Computed values

HSE06 predicts that oxygen interstitial close to the amorphous Al$_{2}$O$_{3}$/amorphous SiO$_{2}$ interface (a-SiO$_{2}$ side, 0.1 Å from interface 2, nearest neighbors 1 Al and 1 O (q = +1), 3 Al (q = -2)) (remark: one site in one model; not converged with the cell's size; this method missed its lab check) has an ε(+1/0) − E$_{VBM}$, a-Al$_{2}$O$_{3}$ of 1.48 eV, a depth of the (+1/0) defect level below the conduction band edge of amorphous Al$_{2}$O$_{3}$ of 3.96 eV, an ε(+1/0) − E$_{VBM}$, a-SiO$_{2}$ of 1.96 eV and a depth of the (+1/0) defect level below the conduction band edge of amorphous SiO$_{2}$ of 5.51 eV.